Computed values

| formula | space group | system | measured | functional | remark | result |
|---|---|---|---|---|---|---|
| GeSiN2O | Cc | - | - | LDA | - | shortest distance between two atoms 1.629 Å |
| W2SeTe3 | C2/m | - | - | HSE06@PBE | - | theoretical band gap 1.23 eV |
| (001) scheelite-type RbTcO4 surface | - | t_film = 13.1 Å | - | PBEsol | - | electron affinity 3.93 eV |
| Sn6Ge3PbSi2 | C2 | - | - | GFN1-xTB (tight binding) | - | volume 29.4 Å³/atom |
| Hf2TaNbB8 | Pmmm | - | - | SevenNet-0 (machine-learned potential) | - | formation energy -0.88 eV/atom |
| Sc2TiSiO7 | Cm | - | - | SevenNet-0+D3(BJ) (machine-learned potential) | - | formation energy -3.31 eV/atom |
| ZrCuSi2 | P4/nmm | - | - | AM05 | - | density of states within about 0.4 eV of the Fermi level 0.383 states/eV per atom |
| (10-10) 4H-ZnSe surface | - | t_film = 6.9 Å | ZnSe (F-43m): band gap = 2.7 eV (p-type) | r2SCAN | - | theoretical smallest direct gap 2.090 eV |
| (010) BiSeCl surface | Pnma | t_film = 6.2 Å | - | PBEsol+D3(BJ) | - | electron affinity 4.00 eV |
| CoNi2Cu | Pmm2 | - | - | EAM (force field) | - | shear modulus (Hill average) 75.53 GPa; Young's modulus (Hill average) 197.0 GPa; Poisson's ratio (Hill average) 0.304; longitudinal speed of sound in a polycrystal 5.488 km/s; transverse speed of sound in a polycrystal 2.911 km/s; elastic Debye temperature 433.3 K |
| TaCo2 | R-3m | neutral tantalum vacancy, (111)-oriented, in-plane biaxial strain of +1%, supercell size 24 atoms | - | PBEsol | - | mean outward shift of the defect site's first shell of neighbours -0.041 Å; largest shift of a host atom 0.297 Å |
| BeFeNi2 | P4/mmm | - | - | SevenNet-0 (machine-learned potential) | - | volume 10.2 Å³/atom |
| TbAl4 | Imma | - | - | PBEsol | - | formation energy -0.36 eV/atom |
| Al2B3N5 | C2 | neutral boron vacancy (site 2 of 2), 30 atoms per supercell | - | PBEsol | - | net spin moment of the cell 3 μB; largest spin moment on one atom 0.232 μB |
| (100) MnAs surface | Pnma | t_film = 10.8 Å | - | PBE | - | work function 4.72 eV |
| (110) TiN surface | - | t_film = 8.9 Å | - | PBEsol | - | surface energy 2.95 J/m2 |
| (001) Pd4Se surface | P-421c | t_film = 5.6 Å | - | PBEsol | - | density of states within about 0.2 eV of the Fermi level 0.822 states/eV per atom |
| (100) ScInN2 surface | C2/m | t_film = 20.4 Å | - | PBE | - | theoretical smallest direct gap 2.120 eV |
| Sn2Ge5Si5 | P3m1 | neutral germanium vacancy (site 1 of 5), vs. pure elements, 36 atoms/cell | - | PBE | - | formation energy 2.92 eV |
| MgZnO2 | Cm | substitutional indium impurity at the zinc site (site 2 of 3), 1-in-9 replacement | Mg0.5Zn0.5O (alloy): band gap = 4.5 eV (film, metastable solid solution) | revPBE+D3(BJ) | - | theoretical widest gap near the Fermi level 1.519 eV; theoretical gap between filled and empty levels 0.000 eV |
| Al4As3Sb | R3m | - | - | PBE | - | bulk modulus 61 GPa |
| InGaAlAs3 | P3m1 | - | - | GFN1-xTB (tight binding) | - | elastic constant C44 12.52 GPa; Poisson's ratio (Hill average) 0.368; Vickers hardness (empirical estimate) 2.649 GPa |
| HfZrN2 | P-6m2 | - | - | PBEsol | - | lattice constant a 3.143 Å; lattice constant c 5.414 Å |
| WMo3S8 | Pmm2 | neutral sulfur vacancy (site 4 of 4), vs. pure elements, 24 atoms/cell | - | optB88-vdW | doubtful: it includes the strain energy of another functional's geometry | formation energy 3.26 eV |
| HfPtGe2 | Pmn21 | - | - | SevenNet-l3i5 (machine-learned potential) | - | volume 18.2 Å³/atom |
| (11-20) CuPt-ordered GaAlAs2 surface | - | t_film = 6.1 Å | - | r2SCAN | - | theoretical band gap 0.60 eV |
| Cd2STe | Pmn21 | - | - | PET-OMAD-S (machine-learned potential) | - | shear modulus (Hill average) 15.54 GPa; Young's modulus (Hill average) 42.07 GPa; Poisson's ratio (Hill average) 0.354; longitudinal speed of sound in a polycrystal 3.538 km/s; transverse speed of sound in a polycrystal 1.681 km/s; elastic Debye temperature 183.2 K |
| (100) ScAlO3 surface | C2/m | t_film = 12.5 Å | - | r2SCAN | doubtful: it includes the strain energy of another functional's geometry | surface energy 0.69 J/m2 |
| LiZn | Cmmm | - | - | r2SCAN | - | density of states within about 0.4 eV of the Fermi level 0.287 states/eV per atom |
| monoclinic BiSbO4 | C2/c | substitutional lead impurity at the bismuth site, 25% Pb doping | - | LDA | - | net spin moment of the cell 0.975 μB; largest spin moment on one atom 0.186 μB |
| B2PN | P-4m2 | - | - | PBE | - | density 3.154 g/cm³; mean distance to the nearest neighbour 1.740 Å; mean distance from N to its 4 nearest neighbours 1.689 Å; mean distance from P to its 4 nearest neighbours 1.894 Å |
| WN | P-3m1 | - | - | PBEsol | - | lattice constant a 2.824 Å; lattice constant c 5.754 Å |